At the ωB97M-V/SMD//B3LYP-D4 with 12 explicit outer waters plus a DLPNO-CCSD(T) correction found without them level, the aqueous equilibrium [Pt(OH)4(H2O)2] + Cl⁻ + H⁺ ⇌ [PtCl(OH)3(H2O)2] + H2O (remark: not checked against measurements, and ωB97M-V/SMD's mean absolute error on binding constants is 1.8 log units) shows a decadic logarithm of Keq at 25 °C of 8.4.